First-principles data

At the r2SCAN level, the NbAu2–α-Ga2O3(11-20) interface shows an interface energy per unit area of -1.09 J m⁻².
At the r2SCAN level, ScPt on GaSb(110) shows an interface energy per unit area of 0.38 J m⁻².
According to r2SCAN, Pd2Ge on GaN(000-1) has an interface energy per unit area of 1.84 J m⁻².
According to r2SCAN, the Mg–InAlP2(110) interface has an interface energy per unit area of -0.73 J m⁻².
According to r2SCAN, the Tb–GaN(0001) interface has an interface energy per unit area of -2.64 J m⁻².
At the r2SCAN level, Y2Au on Ge(111) shows an interface energy per unit area of -1.54 J m⁻².
At the r2SCAN level, the NbAu2–Ge(001) interface shows an interface energy per unit area of 0.99 J m⁻².
According to r2SCAN, the Nb3Sn–CdZnTe2(001) interface has an interface energy per unit area of 0.76 J m⁻².
According to r2SCAN, the Zr2Si–Si(001) interface has an interface energy per unit area of 0.68 J m⁻².
According to r2SCAN, PtPb4 on β-Ga2O3(100) has an interface energy per unit area of 0.86 J m⁻².
At the r2SCAN level, ZrNi2Si2 on GaN(000-1) shows an interface energy per unit area of 0.61 J m⁻².
According to r2SCAN, HfOs on Cd2SeTe(110) has an interface energy per unit area of 0.57 J m⁻².
According to r2SCAN, the TaSi2–AlP(110) interface has an interface energy per unit area of 1.75 J m⁻².
At the r2SCAN level, the Ti3Pt5–ZnTe(110) interface shows an interface energy per unit area of 1.00 J m⁻².
At the r2SCAN level, the HfNi2Si2–diamond(110) interface shows an interface energy per unit area of 4.17 J m⁻².
At the r2SCAN level, the ScRh–InGaAs2(001) interface shows an interface energy per unit area of 0.29 J m⁻².